Calculated properties

Task: estimate the DFT-r2SCAN result for the antimony dopant replacing silicon at site 1 of atomic plane 3 (coordinated by 4 Si) at the interface between silicon and amorphous Ti0.50Si0.50, sample 17.
Answer: volume added by the dopant 9.23 Å³, energy left once the dopant is taken out 0.00083 eV and volume change left once the dopant is taken out, in size 0.11 Å³